Simulation summary

Crystal	Symmetry	Functional	Result	observed
Rb2LiBiF6	Fm-3m	rVV10	cell volume per atom 16.4 Å3/atom	-
AuCu3	Pmm2	DFT-PBEsol	Debye temperature derived from elastic moduli 273.7 K	AuCu3 (phase not stated): Debye temperature = 285 K (calorimetric, limit T to 0 K)
Cs2NaSbO4	I-4	hybrid DFT (HSE06)	cell volume per atom 22.1 Å3/atom	-
Ru4IrRh3Co6	Pm	DFT-PBEsol	cell volume per atom 12.4 Å3/atom	-